- (010) orthorhombic manganese germanide Mn5Ge2 surface (Ibam), top layer a half layer of Mn, then Mn and Ge: DFT-r2SCAN surface energy 1.36 J/m²
- Sc4TiN5 (I4/mmm), (110) surface, ending in Sc4TiN5 over Sc4TiN5: DFT-r2SCAN surface energy 1.32 J/m²
- Zr6MnTe2 (P-62m), (10-10) surface, ending in Zr over Te: DFT-r2SCAN surface energy 1.11 J/m²
- (100) orthorhombic SnBrCl surface (Pnma), top layer Cl, then Sn: r²SCAN+rVV10 surface energy 0.19 J/m²